InTaSe4 (space group P2/c), +1% uniaxial strain along [100] by MS2 → DOS within ~0.4 eV of EF 0.147 states/eV per atom
W5MoN6 (space group P3m1) by rMS-RPBEl → DOS within ~0.4 eV of EF 0.664 states/eV per atom
Ca3Fe2CuO6 (space group C2/m, monoclinic) by PBEsol → DOS within ~0.4 eV of EF 0.399 states/eV per atom, spin polarisation in the vicinity of the Fermi level -57.48 %, GH 60.48 GPa, E_Hill 154.7 GPa, Γ-point frequency of the computational cell's topmost phonon branch 595.8 cm⁻¹, maximum local spin moment 2.455 μB
VMo (space group Pm-3m, cubic) by LDA → DOS within ~0.4 eV of EF 0.771 states/eV per atom, GH 82.69 GPa, E_Hill 224.1 GPa, Γ-point frequency of the computational cell's topmost phonon branch 306.1 cm⁻¹, mixing enthalpy (reference states: Mo and V, both in space group Im-3m) -131.0 meV atom⁻¹, isotropic Poisson ratio (VRH) 0.355
Ba3Ti2S7 (space group I4/mmm, tetragonal) by optB88-vdW → DOS within ~0.4 eV of EF 0.245 states/eV per atom
SrRu2SiAs (space group I4mm, tetragonal) by HSE06 → DOS within ~0.4 eV of EF 0.350 states/eV per atom
LiCuHgPbTe4 (space group I-4, tetragonal) by SOGGA → DOS within ~0.4 eV of EF 0.292 states/eV per atom, ΔE_mix vs. I-42m Cu2HgPbTe4 and I-42m Li2HgPbTe4 -3.227 meV atom⁻¹
Mn2SnNi9 (space group P-3m1, trigonal) by PBEsol → DOS within ~0.4 eV of EF 1.053 states/eV per atom, spin polarisation in the vicinity of the Fermi level 7.28 %, GH 92.51 GPa, E_Hill 240.2 GPa, stiffness matrix element C11 346.3 GPa, stiffness matrix element C12 138.2 GPa
SrAgF4 (space group I4/mcm, tetragonal) by LDA → DOS within ~0.4 eV of EF 0.449 states/eV per atom
W3TiSe4Te4 (space group Pmm2, orthorhombic) by PBEsol → DOS within ~0.4 eV of EF 0.407 states/eV per atom
stannite-type Cu2MnGeSe4 by vdW-DF2 → DOS within ~0.4 eV of EF 0.443 states/eV per atom, spin polarisation in the vicinity of the Fermi level 20.50 %, maximum local spin moment 3.961 μB
Pb3Sn2HgTe6 (space group C2/m, monoclinic) by LDA (VWN) → DOS within ~0.4 eV of EF 0.306 states/eV per atom
ThSiSe (space group I4/mmm, tetragonal) by PBEsol → DOS within ~0.4 eV of EF 0.228 states/eV per atom
Mg3Zn2Sn (space group P4/mmm, tetragonal) by WC (remark: doubtful) → DOS within ~0.4 eV of EF 0.345 states/eV per atom
HfZrTiTe3S3 (space group P1, triclinic) by r²SCAN+rVV10 → DOS within ~0.4 eV of EF 0.202 states/eV per atom
3R-NbSe2 (space group R3m, rhombohedral) by r²SCAN+D3(BJ)-ATM → DOS within ~0.4 eV of EF 0.716 states/eV per atom
ordered Mo1.5W0.5IrNi (space group Fmm2, orthorhombic) by optPBE-vdW → DOS within ~0.4 eV of EF 0.790 states/eV per atom, ΔE_mix vs. Pmmm Mo2IrNi and Pmmm W2IrNi -2.000 meV atom⁻¹
SnPbW2S8 (space group P1) by vdW-DF-C09 → DOS within ~0.4 eV of EF 0.430 states/eV per atom, ΔE_mix vs. Cm SnWS4 and Cm PbWS4 7.646 meV atom⁻¹
AlCd (space group P-3m1, trigonal), m/n superlattice, m = 4, n = 4 by HSE12s (remark: doubtful: differences from other cells or methods may come from unequal k-meshes, smearings or other settings) → DOS within ~0.4 eV of EF 0.341 states/eV per atom
Fe3Ni5 (space group P2/m, monoclinic) by LDA → DOS within ~0.4 eV of EF 1.158 states/eV per atom, spin polarisation in the vicinity of the Fermi level -39.42 %, maximum local spin moment 2.595 μB
ordered Ti2BiSb2.5As0.5 (space group Amm2, orthorhombic), -1.2% (010) biaxial strain by HSE06 → DOS within ~0.4 eV of EF 0.272 states/eV per atom, energy relative to the unstrained structure 4.017 meV atom⁻¹, mean in-plane stress σ∥ (positive = tensile) -2.514 GPa
Mg3La2Cu (space group Pmm2, orthorhombic) by r2SCAN → DOS within ~0.4 eV of EF 0.793 states/eV per atom, Γ-point frequency of the computational cell's topmost phonon branch 266.4 cm⁻¹
Mn3WV8 (space group P-4m2, tetragonal) by PBEsol → DOS within ~0.4 eV of EF 0.928 states/eV per atom, spin polarisation in the vicinity of the Fermi level 28.47 %, GH 73.29 GPa, E_Hill 194.5 GPa, Γ-point frequency of the computational cell's topmost phonon branch 461.4 cm⁻¹, maximum local spin moment 2.358 μB
ordered Ti4FeZn0.5Cd0.5 (space group I4/mmm, tetragonal), under uniaxial strain of +1.5% in the [001] direction by r²SCAN+rVV10 → DOS within ~0.4 eV of EF 0.705 states/eV per atom, energy relative to the unstrained structure 1.200 meV atom⁻¹, stress along the uniaxial loading direction (positive for tension) 1.514 GPa